* rhombohedral Ge7C5 in R3: MS2 (remark: doubtful: it includes the strain energy of another functional's geometry) energy of formation 0.6 eV/atom
* cubic GeTiO3: PBE energy of formation -2.0 eV/atom
* hexagonal Be3InPAs2 in P-6m2: PBE energy of formation 0.0 eV/atom
* orthorhombic PbSi3C2Ge2 in Amm2: r²SCAN energy of formation 0.5 eV/atom